Simulation summary

Formula; Space group; Case; Method; Remark; Result
the reaction Cu(CH3CH(CH2)CH3)* + H* → Cu* + CH3CH(CH3)CH3* on Al/Cu-terminated η2-CuAl(001) (axes b < c < a); -; -; rev-vdW-DF2; this method puts whole depositions too far uphill; reaction energy relative to isolated adsorbed species, without coadsorbate interactions 0.04 eV
bare TiC(100) surface; -; ordered monolayer of the thiol C10H5F17S (R-SH → RS* + ½ H2, R = 1H,1H,2H,2H-perfluorodecyl), Γ = 3.57 molecules nm⁻², 2/cell; rev-vdW-DF2; not checked against measurements; "reaction energy per molecule relative to the uncoated surface and gas-phase molecules (negative = favorable) -1.46 eV; reaction energy per unit area relative to the uncoated surface and gas-phase molecules (negative = favorable) -5.2 eV/nm²; φ (uncoated substrate) 4.68 eV"
β-Ga2O3; C2/m; Sb-for-Ga substitution, Ga site with 6 O ligands, mean bond length 2.00 Å, net spin moment 0 μB when the charge is +2 and 1 μB when it is +1; HSE06; one charge is never the lowest (negative U); "offset ΔQ of the potential energy curve minima for charge states +2 and +1 1.85 amu^½ Å; peak atomic displacement for the +2/+1 charge-state pair 0.14 Å"
Re/Ni(100) (single adatom); -; -; RPBE; -; "nearest-neighbor Ni distance at the saddle point of the minimum-barrier hop 2.26 Å; adatom z coordinate at the saddle point of the easiest hop, with the clean surface's topmost atom at z = 0 1.72 Å; Bader charge at the saddle point of the lowest-barrier hop 0.10 e; absolute Hirshfeld spin moment of the adatom at the saddle point of the easiest hop 2.77 Bohr magnetons"
a-SiO2 functionalized with OH at 4.1 groups/nm²; -; "Si atom (in a molecule with no bond to the surface; bonded to O and 3 C) of intact adsorbed SiMe3(OH), adsorption density 0.69 nm⁻²"; HSE06 ΔSCF on r2SCAN+rVV10 geometries; "its lab check passed, but had no case like this; one small patch, and a learned potential made the glass; the surface is metastable, as it has a lower form"; "Si 2p3/2 core ionization energy (relative to the vacuum level of the surface with no adsorbate, calibrated using one experimental peak) 106.21 eV; binding energy offset of the silicon 2p3/2 photoemission peak from the substrate's own peak -2.70 eV"
Si(110):H (1 H per top Si); -; "etch step (*Si)(*SiH)Si(OH)2 + HF(g) → (*SiH)SiF(OH)2 + *SiH (HF breaking the Si-Si back bond; once the site has reacted with 1 H2O), in-plane cell area of 1.25 nm²"; r2SCAN+rVV10; its k-points omit Γ, so the gap may be too wide; "vacuum-aligned HOMO level of the starting slab -5.18 eV; energy of the lowest unoccupied state of the initial slab, referenced to vacuum -3.14 eV"
the third transition state in the aqueous cleavage of the Si-N bond of Si(NH2)2(OH)-N(SiH3)2 (a cluster model of silicon nitride) by HF2⁻ with NH4⁺; -; "3 further explicit waters, etchant at 1 mol/L, its parts already together, associative path; at this point: Si-F forms"; B3LYP-D4/C-PCM; -; "Si(central)–N(leaving) bond length 1.735 Å; absolute value of the imaginary frequency 101 cm^-1; length of the partially formed Si-F bond 2.718 Å; angle between the forming bond and the leaving-group bond 170 deg"
As2Se3; C2/m; interstitial Pd; DD-RSH-CAM; "a lower state may be missing; a charge may not be stable; this method missed its lab check on levels"; E_ZPL (electron capture, initial charge +1) 0.68 eV
the reaction HCOOH* → COOH* + H* on Ru(0001) precovered with 3.1 Me-amd per nm²; -; 1.59 nm² cell, Me-amd: N,N'-dimethylacetamidinate; optB88-vdW//rev-vdW-DF2; not checked against measurements; reaction energy relative to isolated adsorbed species, without coadsorbate interactions -0.73 eV
Si0.75Ge0.25(001)/SiO2 interface with Si0.75Ge0.25 pseudomorphically strained to Si; -; Si dangling bond (backed by two Si and one Ge, a centre of the Pb family) near the interface, 0.9 Å into the Si0.75Ge0.25 from interface 1, total charge 0, reaction: Si• + H2S → Si-SH + H; r2SCAN; "one path at one site in one model; the released atom ends up bonded, not free; not checked against measurements"; "forward activation energy 0.42 eV; back-reaction barrier, E_b,rev 0.91 eV; ΔE = E_final − E_initial -0.49 eV"
orthorhombic RhSi; Pnma; La-for-Si substitution; PBEsol on r2SCAN geometries; "not checked against measurements; may not be converged with the cell's size"; dissolution energy of La with elemental bulk La and Si as reference states 3.20 eV
wurtzite AlN; P63mc; Ca on Al's site next to interstitial H, net spin 1 μB at charge +1 and 0 μB at charge 0; HSE06; "the carrier changes its orbital on the way; such barriers missed their lab check, and real ones can be far lower"; ΔE_b for h⁺ capture (Marcus), initial charge state 0 0.02 eV
ferroelectric orthorhombic HfO2; -; Al-F pair (Al_Hf–F_O), charge +1, spin 1/2, on the O site with 3 Hf at a mean 2.10 Å, about C1 symmetry, nucleus: Hf with 7 O at 2.08 to 2.24 Å, 3.6 Å from the atom with the most spin; r2SCAN on HSE06 geometries; "a lower, rearranged state exists; the electron may be partly the host's own"; local spin population from Voronoi analysis -0.002 electrons
gaseous PbCl; -; name: lead monochloride; binary-encounter-Bethe (BEB) theory on Hartree-Fock orbitals with an ωB97M-V threshold; "this method missed its lab check; too low, as an outer core shell is left out"; peak electron-impact total ionization cross section (TICS) 7.98 Å²
ZnO; -; N-Sn pair (N_O–Sn_Zn), energetically preferred configuration in each charge state; r2SCAN; not checked against measurements; "lowest principal value of the defect elastic dipole, q = +1, Fermi energy at the valence-band maximum (expansion positive) 8.3 eV; elastic dipole tensor, middle principal component, q = +1, E_F at VBM, positive if the defect expands the lattice 9.6 eV; largest eigenvalue of the defect force-dipole tensor at charge +1, with the Fermi level at the valence band edge (positive when the defect expands the lattice) 9.9 eV"
N diffusion along the Σ7 (321)[-111] symmetric tilt grain boundary in bcc Ta; -; -; PBEsol; the same calculation in r2SCAN missed its lab check; segregation energy, E_seg, with respect to the most stable bulk site in Ta (negative for attraction) -0.41 eV
vacancy-mediated diffusion of substitutional Cl paired with a vacancy on the Al sublattice along the Σ3 (112)[1-10] symmetric tilt boundary of CsCl-type IrAl; -; -; RPBE; not checked against measurements; "diffusion barrier along [1-10] 2.24 eV; diffusion barrier along [11-1] 3.06 eV; excess migration barrier over bulk for the easiest direction 0.08 eV; migration barrier in the easiest direction minus the bulk's, plus the segregation energy -0.17 eV"
interstitial H near the Si(001)/Si4O5N2 interface; -; 1.3 Å into the Si from interface 1, bonded to 1 N at charge +1, bonded to 1 Si at charge -1, Fermi level at the VBM of Si, against H2 molecules; HISS; "one site in one model; its rebonding leaves an atom further out short of a bond; not checked against measurements"; formation energy of the defect with charge q = 0 1.21 eV
second intermediate in the aqueous cleavage of the Si-O bond of Si(OH)3-OC(O)CH3 (a cluster model of deposited SiO2) by water (helped by H3PO4); -; "3 further explicit waters, etchant at 1 mol/L, associative path; at this point: adduct"; B3LYP-D4/C-PCM; -; Si(central)–O(leaving) bond length 1.895 Å
rutile GeO2 (P42/mnm) with a 6.25% Ta fraction on the Ge sublattice (2.2×10²¹ cm⁻³); -; neutral dopants on a regular lattice, r2SCAN cell of the dopant-free crystal, SOC off; r2SCAN; "the same calculation in HSE06 missed its lab check; dopant states pin the Fermi level, so the carrier count is an estimate"; calculated change in E_g with doping (host-like valence edge to host-like conduction edge) 0.307 eV
bimolecular gas-phase abstraction step Cl + IrH(PF3)4 → Ir(PF3)4 + HCl; -; -; ωB97M-V//ωB97X-D3(BJ); -; "transmission coefficient κ (Eckart tunneling, highest TS, 100 °C) 1; transmission coefficient κ (Eckart tunneling, highest TS, 200 °C) 1; transmission coefficient κ (Eckart tunneling, highest TS, 300 °C) 1; transmission coefficient κ (Eckart tunneling, highest TS, 400 °C) 1"
amorphous indium gallium zinc oxide with an atomic ratio of In:Ga:Zn = 5:1:3; -; "O atom (bonded to 2 In and 2 Zn; to 2 In and 3 Zn without the defect; 2.58 Å from the defect) at an O vacancy holding one H (charge -1; as H on metal; the missing O was bonded to 3 In and 1 Zn; nearest metals In at 2.0 Å, In at 2.0 Å, Zn at 2.3 Å, In at 2.5 Å and In at 3.7 Å)"; r2SCAN; "such values missed their lab check; a learned potential made the glass; it may ionize in a larger cell; metals trap two of the electrons, and in HSE06 such forms are almost never as stable as charge +1"; "oxygen-17 quadrupolar coupling C_Q 2.00 MHz; electric field gradient asymmetry parameter 0.57"
monoclinic ZrO2; P21/c; Cl on O's site next to Mg on Zr's site, charge -2, spin 1/2, on the O site with 3 Zr at a mean 2.09 Å, about C1 symmetry, nucleus: Zr with 7 O at 2.07 to 2.27 Å, 3.18 Å from the atom with the most spin; DD-PBE0 on HSE06 geometries; "hardly checked against measurements for such a metal; the orbital term is left out, and may be large; the isotropic part lacks core polarization"; ⁹¹Zr dipolar hyperfine term T (A∥ = a_iso + 2T) -6.98 MHz
WZ Zn0.67Mg0.33O(0001) between (0001)-oriented hafnium plates with no voltage across them; -; 8 cation layers thick, ordered alloy with zigzag minority-cation chains, hcp Hf strained to match the film, single domain; RPBE on r2SCAN+rVV10 geometries; "the same calculation in HSE06 missed its lab check; an interface reacted; a band edge is near the Fermi level in r2SCAN+rVV10, so carriers may spill into the film"; "electron barrier height for polarization directed away from the interface -0.51 eV; conduction-band offset from the electrode Fermi level (P toward the interface) -0.36 eV; hole barrier Φ_h at the interface with negative bound polarization charge 2.34 eV; E_F − E_V at the interface that the polarisation points towards 2.18 eV"
outward Si diffusion at the N-terminated (10-11) surface of ε-TaN; -; silicon at 1.2 atoms/nm², subsurface-to-surface, from the lowest-energy site 2.15–4.3 Å deep to the lowest-energy surface site; r2SCAN+rVV10 on rescaled rev-vdW-DF2 geometries; "not checked against measurements; a host atom moved far off its site; metastable, as a structure with a displaced host atom lies over 1 eV lower; the saddle leads to a state with a displaced host atom; not the effective barrier, as the route passes a lower minimum that would trap the atom"; E_TS − E_IS without zero-point energy 0.62 eV
β-Ga2O3:Se (C2/m) with [Se] = 3.2×10²¹ cm⁻³ (5.56% of the O sites); -; periodic array of neutral dopants, site next to 3 Ga (1 tetrahedral), undoped r2SCAN lattice, no SOC; LAK on r2SCAN geometries; not checked against measurements; number of free carriers per dopant atom in the host bands 0.00
InGaZnO4 in a low-density amorphous state at 5.53 g/cm³; -; "O atom (of a hydroxyl; neighbours Ga at 2.01 Å (which has 5 O), Zn at 2.02 Å (5 O), Ga at 2.21 Å (5 O); H at 0.976 Å; 0.98 Å from the defect) at two interstitial H from a split H2 (charge 0; as one H on metal and a hydroxyl; the metals nearest to either H are Zn at 1.6 Å, Ga at 2.4 Å, Zn at 2.5 Å, Ga at 2.6 Å and Zn at 2.7 Å)"; HSE06 on r2SCAN geometries; "such values missed their lab check; a learned potential made the glass"; "oxygen-17 quadrupolar coupling C_Q -5.22 MHz; electric field gradient asymmetry parameter 0.60"
cubic SrTiO3; Pm-3m; vanadium-for-Ti substitution; r2SCAN; -; "nearest-neighbor V-O distance (charge state 0) 1.87 Å; vanadium displacement from the lattice site in the 0 charge state 0.00 Å; nearest-neighbor V-O distance (charge state -1) 1.96 Å; vanadium displacement from the lattice site in the -1 charge state 0.00 Å; nearest-neighbor V-O distance (charge state -2) 1.99 Å; vanadium displacement from the lattice site in the -2 charge state 0.00 Å"
amorphous In-Ga-Zn oxide (In:Ga:Zn = 2:1:2); -; "Zn atom (bonded to 4 O; 3.79 Å from the defect) at an O vacancy holding two H (charge +2; as one H on metal and a hydroxyl; the missing O was bonded to 2 In and 1 Zn; nearest metals In at 1.8 Å, Zn at 2.5 Å, Zn at 2.7 Å, In at 2.8 Å and Zn at 3.2 Å)"; r2SCAN; "not checked against measurements; a learned potential made the glass; the structure isn't a minimum in HSE06; includes a lasting rearrangement of the glass; without the cell's charged background, about 0.2 eV higher per unit of positive charge; with the core hole its sign may differ"; "initial-state Zn 1s binding energy relative to the average for zinc in the defect-free film -0.03 eV; Zn 1s binding energy shift in the initial-state approximation, relative to the same atom without the defect -0.04 eV"
bixbyite In2O3; -; Mg-Zr pair (Mg_In–Zr_In), energetically preferred configuration in each charge state; HSE06; "the supercell may bias an open shell's anisotropy; not checked against measurements"; "(+1/0) charge transition level above the VBM at -1.5% hydrostatic volume change 0.382 eV; (+1/0) charge transition level above the VBM at +1.5% hydrostatic volume change 0.425 eV; E_v-referenced +1/0 charge-state transition energy at -2% biaxial strain in the (001) plane, most favourable orientation 0.442 eV; E_v-referenced +1/0 charge-state transition energy at +2% biaxial strain in the (001) plane, most favourable orientation 0.451 eV; defect level E(+1/0) − E_v in the most stable orientation, uniaxially stressed along [110] to -1% strain 0.414 eV; defect level E(+1/0) − E_v in the most stable orientation, uniaxially stressed along [110] to +1% strain 0.416 eV"
individual Cu adatom at the Ag(111) B-step with triangular microfacets; -; -; RPBE; -; E(step foot) − E(terrace) -0.411 eV
gas-phase dissociative electron attachment e⁻ + Sc(OH)(OiPr)2 → Sc(OH)(OiPr) + OiPr⁻; -; -; r2SCAN-D4//ωB97X-D3(BJ); not checked against measurements; reaction threshold energy from thermochemistry at 0 K 3.12 eV